First-principles data

With r²SCAN, we obtain for Ru2ZrSi (space group Fm-3m) an electron Fröhlich parameter α_e of 0.286, a polaronic binding energy of a conduction electron of 11 meV, a hole Fröhlich coupling constant of 0.148, a hole-polaron binding energy E_b of 5.8 meV, a polaron effective mass m_p* (holes) of 0.17 m_e and a mean LO phonon frequency ω_LO of 39 meV.